Calculated properties

the Σ3 (110) twist grain boundary in L12 Al3Sc / r²SCAN (remark: not checked against measurements) / work of separation relative to the crystal's relaxed free surfaces: 2.08 J/m2 / bulk work of separation W_sep for the same planes as the GB: 3.17 J/m2